Formula, Functional, VBO (Rb2HgO2 relative to SnO2) [eV], CBO (Rb2HgO2 relative to SnO2) [eV]
I4/mmm Rb2HgO2(110)/P42/mnm SnO2(101) heterostructure, r2SCAN+rVV10 with HSE06 band edges, 0.676, 1.22